Computed values

| Formula | System | Theory | Remark | O-O bond length [Å] | Highest harmonic wavenumber of the defect's atoms, with the host held [cm-1] | Mean Bader charge of that O [e] |
|---|---|---|---|---|---|---|
| interstitial O₂ in an amorphous In–Ga–Zn oxide with atomic ratio In:Ga:Zn = 3:1:2 | charge -2, as a peroxide ion, with O bonded to Ga at 2.02 Å, In at 2.37 Å, and O bonded to In at 2.18 Å, In at 2.21 Å | r²SCAN | a learned potential made the glass | 1.478 | 898 | -0.71 |
| interstitially incorporated O₂ molecule in underdense amorphous InGaZnO₄ (density 5.53 g cm⁻³) | charge -1, as a superoxide ion, with O bonded to no metal, and O bonded to Zn at 2.08 Å, In at 2.25 Å | r²SCAN | a learned potential made the glass | 1.326 | 1160 | -0.38 |